First-principles data

* adlayer of Cp on Mo/N-terminated β-Mo2N(001), 1.62 nm² cell: RPBE//rev-vdW-DF2 (remark: not checked against measurements) ΔE_f per adsorbate at 0.6 nm^-2 vs. CH4(g) and H2(g), mean 5.81 eV, ΔE_f per adsorbate at 1.2 nm^-2 vs. CH4(g) and H2(g), mean 5.87 eV, ΔE_f per adsorbate at 1.9 nm^-2 vs. CH4(g) and H2(g), mean 5.89 eV, ΔE_f per adsorbate at 2.5 nm^-2 vs. CH4(g) and H2(g), mean 6.00 eV, ΔE_f per adsorbate at 3.1 nm^-2 vs. CH4(g) and H2(g), mean 6.17 eV, ΔE_f per adsorbate at 3.7 nm^-2 vs. CH4(g) and H2(g), mean 6.34 eV
* free pair of neutral chromium and iron atoms, lowest electronic state found, relative to the separate atoms: scalar-relativistic Hartree-Fock (remark: not checked against measurements) interatomic potential at 1.1 Å 40.52 eV, interatomic potential at 1.2 Å 27.44 eV, interatomic potential at 1.3 Å 19.85 eV, interatomic potential at 1.4 Å 14.41 eV, interatomic potential at 1.5 Å 10.54 eV, interatomic potential at 1.6 Å 7.814 eV
* amorphous TiO2 with 4.1 OH per nm², reaction [C2H3O2]* + MoO2Cl2 → Cl* + [C2H3O2]MoO2Cl* at a full inhibitor layer of acetic acid (bound by AcOH + OH* → C2H3O2* + H2O; 4.1 per nm²), less one molecule per cell,, 1.46 nm² cell, gas at 10 Pa: transition-state theory on r²SCAN+rVV10 (remark: not checked against measurements; from a constrained structure, not a true saddle; one patch of a glass that a learned potential made; the product can fall back, so it assumes a further step that takes 1 s; with estimated vibrations) log10(net TOF / s⁻¹) at 250 °C, without competing reactions -8.6, log10(net TOF / s⁻¹) at 400 °C, without competing reactions -9.8, log10(net TOF / s⁻¹) at 550 °C, without competing reactions -10.5
* intermediate species in the formation of MoH(BH2O)Cl3 from MoOCl3 and BH3 by gas-phase addition, doublet, with both the old and the new bonds: ωB97M-V//ωB97X-D3(BJ) (remark: not checked against measurements) ΔH_298 with respect to the isolated reactants -68.6 kJ/mol